Simulation summary

Within r²SCAN+rVV10, the band of the Ge-B stretch of BH2 bonded to Ge (one mode per cell) at the reacting site after the step BH3(g) → BH2* + H* (at neighbouring atoms of two dimers in one row (bare Si and bare Ge)) on (2×1) reconstruction of clean Si(001) (supercell cross-section 2.4 nm²) (remark: the product may have lower forms) is found to have an average length of the stretching bonds of 2.002 Å and a Cartesian interatomic force constant along the bond of 11.9 eV/Å².
Within r²SCAN+rVV10, the band of the O-H stretch of hydrogen-bonded OH bonded to Si (the lower in wavenumber of 2 such; one mode per cell) at the reacting site after the step O-H* + SiH3(NiPr2) → O-SiH3* + HNiPr2 on amorphous SiO2 with 4.1 OH per nm² (1.5 nm² cell) (remark: one small patch, and a learned potential made the glass; the product may have lower forms) is found to have an average length of the stretching bonds of 0.979 Å, a Cartesian interatomic force constant along the bond of 40.8 eV/Å² and a H···O hydrogen-bond length of 1.68 Å.